DFT results

vdW-DF-cx predicts that the AuPS4 (100) surface (I-4) (16.4 Å thick) has an electron affinity of 5.5 eV.